Computed values

compound  symmetry  system  theory  remark  result
gaseous ZnMe(tBu)⁺  -  doublet, cation of: (tert-butyl)(methyl)zinc  ωB97X-D3(BJ)  -  shortest Zn-C distance (center to ligand) 1.936 Å; longest Zn-C distance (center to ligand) 2.152 Å; C-Zn-C angle 180 degrees
clean AlN(10-10) slab  -  C atom (bonded to 3 H and N; one of 4 alike) of intact adsorbed SiMe2(NMe2)2, coverage 1.08 per nm²  r²SCAN+rVV10  at best metastable, as a reacted form is lower  bond length C-H 1.09 Å; bond length C-N 1.50 Å; height above the adsorbate-free surface's top heavy atom 2.7 Å
clean Si(001)-2x1, one C in the nearest non-bonded like site of the top layer  -  reaction AsH3(g) → AsH2* + H* (dissociative adsorption) at the two atoms of one dimer (bare Si and bare Si), 2.36 nm² cell  RPBE//r²SCAN+rVV10  not checked against measurements  adsorption energy before reaction (negative if bound) -0.44 eV; reaction energy (from the separated reactants to the product) -1.93 eV
Al3Sc  Pm-3m, No. 221  unsupported (100) film with a thickness of 1.02 nm, made, 5 atomic layers, both faces Al-terminated, with 6 Cl atoms/nm² adsorbed in an ordered layer on the top face, 300 K, current along [010]  RPBE on rescaled r²SCAN geometries  not checked against measurements  ballistic conductance per width (Fermi level shifted by -0.2 eV) 6.07 G₀/nm; ballistic conductance per width (Fermi level shifted by -0.1 eV) 5.59 G₀/nm; ballistic conductance per width (Fermi level shifted by +0.1 eV) 6.61 G₀/nm; ballistic conductance per width (Fermi level shifted by +0.2 eV) 7.04 G₀/nm
polar orthorhombic HfO2  Pca2_1, No. 29  interstitial hydrogen, net spin 0 μB at charge +1 and 1 μB at charge 0  r2SCAN  one charge is never the lowest (negative U)  mass-weighted displacement ΔQ between the charge states (+1/0) 2.66 amu^½ Å; largest displacement of an atom between the charge states (+1/0) 0.49 Å
GaEt3 adsorbed on Si0.5Ge0.5(100)-(2×1), with one H on each dimer atom  -  coverage 0.82 per nm², intact  r²SCAN+rVV10  one random arrangement of the alloy  shortest bond from adsorbate Ga to surface H 2.04 Å; largest change in Ga-C bond length on adsorption 0.016 Å
gas-phase ion-pair formation e⁻ + AlMe2(dmae) → AlMe(dmae)⁺ + CH3⁻ + e⁻  -  dmae: 2-dimethylaminoethoxo  r²SCAN-D4//ωB97X-D3(BJ)  not checked against measurements  thermochemical threshold energy at 0 K 8.54 eV
amorphous phase of InGaZnO4 (3 K/ps quench)  -  In atom (bonded to 5 O; 3.73 Å from the defect) at an O vacancy (charge +2; the missing O was bonded to 3 Ga; nearest metals Ga at 1.7 Å, Ga at 2.1 Å, Ga at 2.7 Å, Ga at 2.7 Å and In at 3.3 Å)  HSE06 on r²SCAN geometries  such values missed their lab check, which had only other elements; a learned potential made the glass; includes a lasting rearrangement of the glass  quadrupole coupling C_Q of ¹¹⁵In -226 MHz
superlattice of alternating (001) layers of rock-salt MgO and BeO  -  2 and 1 cation planes in turn, stress-free, space group Cc, pseudocubic axes a ≤ b  PBEsol  not checked against measurements; the rock-salt cell is probably only metastable; functionals give different forms of the rock-salt cell; functionals give different space groups  lattice constant a 4.178 Å; lattice constant b 4.227 Å; lattice constant c 4.126 Å; volume per formula unit 18.21 Å³; largest deviation of a cell angle from 90° 0.8 degrees
HfSiO4  I4_1/amd, No. 141  complex of the oxygen vacancy and interstitial hydrogen, charge -2, spin 1/2, about C1 symmetry, nucleus: O with 1 Si at 1.62 Å and 2 Hf at 2.17 to 2.19 Å, 3.7 Å from the atom with the most spin  r²SCAN on HSE06 geometries  in a test radical the isotropic part was over 25% off the all-electron value  isotropic ¹⁷O hyperfine coupling a -13.6 MHz; axial ¹⁷O hyperfine coupling b (A∥ = a + 2b) -2.79 MHz
Ni substituting for Al at the Σ3 (111)[1-10] symmetric tilt grain boundary in CsCl-type NiAl  -  most stable site, one antisite atom per 0.57 nm²  r2SCAN  -  shortest Ni-Ni distance from the antisite atom 2.34 Å; shortest Ni-Al distance from the antisite atom 2.73 Å; Bader charge of the Ni antisite atom -0.24 e; Voronoi volume of the Ni antisite atom 11.5 Å³
diamond cubic Si  Fd-3m  As on Si's site next to a vacancy of Si, net spin 1 μB at charge 0 and 0 μB at charge -1  HSE06 + one-dimensional multiphonon theory  the spin is unsure; such values missed their lab check badly, and real capture can be far faster  direct multiphonon capture cross-section at 300 K (electron capture at charge 0) 4.6e-14 cm²; direct multiphonon capture cross-section at 150 K (electron capture at charge 0) 3.6e-14 cm²; direct multiphonon capture cross-section at 450 K (electron capture at charge 0) 5.1e-14 cm²; direct multiphonon capture coefficient at 300 K (electron capture at charge 0) 9.4e-07 cm³/s; activation energy of the capture cross-section near 300 K (electron capture at charge 0) 0.01 eV
Sc-doped polar orthorhombic ZrO2 (Pca2₁) with Sc on 6.25% of cation sites and charge-compensating vacancies on 1.56% of O sites  -  clamped to the polar phase's (111) plane at -2% biaxial strain, in its own lowest orientation, one quasi-random Zr30Sc2O63 cell  r²SCAN+rVV10  not checked against measurements  shortest edge of the pseudocubic cell 5.030 Å; middle edge of the pseudocubic cell 5.062 Å; longest edge of the pseudocubic cell 5.213 Å
SiH3N(CH3)2 adsorbed on Ni/Si-terminated NiSi(111) precovered with 1.7 CH2CHCH2 per nm²  -  1.16 nm² cell  rev-vdW-DF2  an adsorbed state may be short-lived  shortest bond from adsorbate N to surface Si 2.01 Å; shortest bond from adsorbate Si to surface Ni 2.36 Å; shortest bond from adsorbate Si to surface Si 2.58 Å; shortest bond from adsorbate H to surface Ni 1.55 Å; C-N bond length within the adsorbate 1.49 Å; N-Si bond length within the adsorbate 1.96 Å
near-interface Ge dangling bond with two Si and one Ge back-bonds at SiO2 on strain-relaxed Si0.5Ge0.5(001)  -  1.4 Å into the Si0.5Ge0.5 from interface 1, total charge 0, reaction: Ge• + H2 → Ge-H + H  r²SCAN + harmonic transition-state theory  one path at one site in one model; the released atom ends up bonded, not free; only H's modes are counted; no tunnelling; the same calculation in HSE06 missed its lab check  kinetic isotope effect on the forward rate, hydrogen over deuterium (at 125 °C) 4.9; kinetic isotope effect on the forward rate, hydrogen over deuterium (at 400 °C) 2.9; kinetic isotope effect on the reverse rate, hydrogen over deuterium (at 125 °C) 3.9; kinetic isotope effect on the reverse rate, hydrogen over deuterium (at 400 °C) 2.2
the reaction CCHCH(O)CHCCC* → CCHCH(O)CHCC* + C* on Ru(10-11)  -  -  r²SCAN+rVV10//rev-vdW-DF2  the same calculation in rev-vdW-DF2 missed its lab check  activation barrier from the adsorbed reactant 1.39 eV
amorphous SiO2 with 4.1 OH sites per square nanometer on which Ru(PhEt)(Et-chd) has chemisorbed by Ru-O bond formation and H transfer from surface O-H to the Et-chd ligand  -  reaction Ru(PhEt)(Et-chd·H)* + H2 → Ru(Et-chd·H)(H2)* + PhEt, 1.45 nm² cell, gas at 10 Pa  transition-state theory on ωB97M-V//r²SCAN+rVV10  not checked against measurements; a lower path may exist; from a constrained structure, not a true saddle; one patch of a glass that a learned potential made; the precursor's own reaction is doubtful; the slab has a lower form; with estimated vibrations  log10 of the rate constant of the reaction from the adsorbed state in s⁻¹ (250 °C) -9.1
MgZn2-type KAu2  -  r2SCAN structure  PBEsol  -  ballistic conductance per area (across the (0001) plane) 0.310 ×10¹⁵ S/m²; ballistic conductance per area (across the (10-10) plane) 0.334 ×10¹⁵ S/m²; ballistic conductance per area (across the (11-20) plane) 0.349 ×10¹⁵ S/m²; ballistic conductance per area (across the (10-11) plane) 0.378 ×10¹⁵ S/m²
β-Si3N4(0001) with 6.0 NH2 and 6.0 NH per nm²  -  C atom (bonded to 2 H, and to N of the surface) of intact adsorbed CH2, coverage 0.67 per nm²  r²SCAN ΔSCF on r²SCAN+rVV10 geometries  its lab check passed, but had no case like this; at best metastable, as a reacted form is lower  core-level C 1s binding energy (from the vacuum level of the adsorbate-free surface, calibrated to one measured line) 287.05 eV
aqueous equilibrium [NbO(OH)4(H2O)]⁻ + C4H6O6 ⇌ [NbO(C4H4O6)(OH)2]⁻ + 3 H2O  -  ligand, in any protonation state: L-tartrate  ωB97M-V/SMD//B3LYP-D4 with 12 explicit outer waters  not checked against measurements, and ωB97M-V/SMD's mean absolute error on binding constants is 1.8 log units  log10 of the equilibrium constant at 25 °C 8.8; standard Gibbs energy of reaction at 25 °C -50.1 kJ/mol
gas-phase complex formed between NbF5 and (CH3)2NNH2 before protolysis releases HF and leaves Nb(CH3N(CH3)NH)F4  -  singlet  PBE0-D3(BJ)//ωB97X-D3(BJ)  not checked against measurements  enthalpy at 298 K relative to the separated reactants -117.3 kJ/mol
Nb2Te3  C2/m, No. 12  r2SCAN structure, axes b < c < a  HSE06 + Boltzmann transport with a constant relaxation time  the same calculation in r2SCAN missed its lab check on Hall coefficients for a constant mean free path; without dispersion, so weakly bound layers or chains may lie too far apart; the mean Hall coefficient's sign depends on the scattering that is assumed; so anisotropic that a polycrystal's value can lie far from the mean  ordinary weak-field Hall coefficient at 295 K (negative if electron-like) (averaged over directions) -15.3 ×10⁻¹⁰ m³/C
OH-containing amorphous SiO2 (OH/Si molar ratio 1/6, cell composition Si36O75H6)  -  one Ar atom  r²SCAN+rVV10  not checked against measurements; the glass is a bond-switching model  barrier to permeation (highest point of the easiest path through the glass, relative to the free gas, median over 5 cells) 0.91 eV; barrier to permeation with zero-point energy (highest point of the easiest path through the glass, relative to the free gas, median over 5 cells) 0.92 eV; barrier to diffusion (highest point of the easiest path through the glass, relative to the lowest site, median over 5 cells) 1.15 eV; barrier to diffusion with zero-point energy (highest point of the easiest path through the glass, relative to the lowest site, median over 5 cells) 1.17 eV
antiparallel bilayer of boron phosphide on WS2 in AbA Ac stacking  -  sites lettered from the bottom, anions in capitals, strained to a common lattice  HSE06-D3(BJ) on r²SCAN+rVV10 geometries  not checked against measurements; sensitive to the layer spacing, which this method didn't relax  energy relative to AbA Ba stacking 38.70 meV per unit cell
gas-phase dissociative ionization e⁻ + GaMe(NH3) → GaMe⁺ + NH3 + 2 e⁻  -  -  B2GP-PLYP-D3(BJ)//ωB97X-D3(BJ)  not checked against measurements  thermochemical threshold energy at 0 K 8.07 eV
As substituting for one Al atom at a depth of 5.5 Å in Al-terminated γ-TiAl(110)  -  indices of the four-atom cell  rev-vdW-DF2  -  height of As above the clean surface's top atoms -5.54 Å; displacement of As from the lattice site 0.00 Å; distance from As to the nearest Ti 2.80 Å; distance from As to the nearest Al 2.81 Å; Bader charge of As -1.57 e; largest displacement of a host atom 0.06 Å
argutite (GeO2)  -  germanium-site arsenic, charge -1, atom: As with 6 O at 2.02 to 2.03 Å, part of the defect  r2SCAN  -  Bader charge of As (ground state) 1.92 e
gas-phase dissociation SeCl(OMe) → Se(OMe) + Cl  -  -  r²SCAN-D4//ωB97X-D3(BJ)  not checked against measurements  bond dissociation energy at 0 K 2.69 eV
wurtzite GaN alloyed with La at 8.33% of the cation sites  -  (0001) film at +1% biaxial strain, one quasi-random Ga44La4N48 cell, uniform polarization reversal through the layered hexagonal structure  r²SCAN+rVV10  -  mean travel of the anions relative to the cations 1.235 Å; effective charge of an anion over its travel -3.01 e
the aqueous cleavage of the V-O bond of VO(OH)2-OVO(OH)2 (a cluster model of V2O5) by HCl  -  3 further explicit waters, etchant at 1 mol/L, its parts already together, an alternative to the lowest path found, a path on which the metal first binds the new group  r²SCAN-D4/SMD//B3LYP-D4  this method missed its lab check; the metal has fewer neighbors than in many solids, so may react far more easily than its film; the metal may hold too few waters; ωB97M-V's barriers on metals are below measured ones; forms with a further bridge, which can be much lower, were left out  Gibbs energy barrier at 25 °C (largest rise from the reactants or any minimum reached first) 75.4 kJ/mol
WC  P-6m2  free-standing 1.17 nm thick (11-20) film, 8 atomic layers, 300 K, current along [0001]  RPBE on rescaled r²SCAN geometries  not checked against measurements; functionals differ widely on its moments  ballistic conductance per width 7.02 G₀/nm; ballistic conductance per cross-sectional area 0.463 ×10¹⁵ S/m²; ratio to the bulk's ballistic conductance per area 2.03; ratio to the bulk's conductivity (at the same constant relaxation time) 1.49; share of the ballistic conductance in the majority spin channel 62 %
layer of atomic N on the Al-terminated RuAl(100) surface  -  5.6 N atoms/nm²  r²SCAN+rVV10 on rescaled rev-vdW-DF2 geometries  the same calculation in rev-vdW-DF2 missed its lab check on pure metals  mean adsorption energy per N atom (N taken from gaseous NH3 minus 3/2 H2, negative if exothermic) 0.26 eV